Simulation summary

- alpha-quartz SiO2 (space group P3221), P on Si's site, charge +1, atom: Si with 4 O at 1.60 to 1.67 Å, 3.1 Å from the defect: r²SCAN Bader charge of Si (ground state) 3.23 e, change in the Bader charge of Si (from the perfect crystal) 0.00 e
- bare Si(100) in the p(2×2) buckled-dimer reconstruction, surface Si atom (bonded to H and 3 Si; 0.2 Å below the adsorbate-free surface's top heavy atom) beside reacted HBr (split into Br (on Si) and H (on Si)), adsorbate coverage of 0.85 per nm²: r²SCAN on r²SCAN+rVV10 geometries (remark: other products may be lower) Bader charge of Si (ground state) 0.74 e, Bader charge of Si (with the core hole, counting its charge) -0.68 e
- Si3N4(0001) (β phase, NH2: 6.0 nm⁻², NH: 6.0 nm⁻²), Si atom (bonded to 3 Cl and Si, and to N of the surface) of intact adsorbed Si2Cl6, adsorbate coverage of 0.67 per nm²: r²SCAN on r²SCAN+rVV10 geometries Bader charge of Si (ground state) 2.36 e, Bader charge of Si (with the core hole, counting its charge) 1.43 e, adsorbate's gain of Bader electrons with the core hole (which overstates the charge transfer) 0.31
- bare NiSi(010), in the setting Pnma, whose b is the shortest axis, Si atom (in C2H6ClSi; bonded to 2 C and Cl, and to Si of the surface) of reacted SiMe2Cl2 (split into C2H6ClSi (on Ni and Si) and Cl (on Si)), coverage 0.89 per nm²: r²SCAN on r²SCAN+rVV10 geometries (remark: the thin slab distorts; the surface is metastable, as it has a lower form; other products may be lower) Bader charge of Si (ground state) 1.99 e, Bader charge of Si (with the core hole, counting its charge) 1.03 e, adsorbate's gain of Bader electrons with the core hole (which overstates the charge transfer) 0.96
- CoSi2(111) (bare, Si-Co-Si termination), surface Si atom (bonded to 3 Co and 3 Si, and to O of the adsorbate; 0.1 Å below the adsorbate-free surface's top heavy atom) beside intact adsorbed EtCOOH, adsorbate coverage of 0.91 per nm²: r²SCAN on r²SCAN+rVV10 geometries (remark: at best metastable, as a reacted form is lower) Bader charge of Si (ground state) 0.95 e, Bader charge of Si (with the core hole, counting its charge) 0.13 e
- 4H-SiC (space group No. 186), C_{Si}–O_{C} center, 4H polytype, charge +2, on the Si site with 4 C at 1.88 to 1.89 Å and the C site with 4 Si at 1.88 to 1.90 Å, atom: Si with 1 O at 1.84 Å and 3 C at 1.84 to 1.86 Å, 1.8 Å from the defect: r²SCAN Bader charge of Si (ground state) 2.81 e, change in the Bader charge of Si (from the perfect crystal) 0.07 e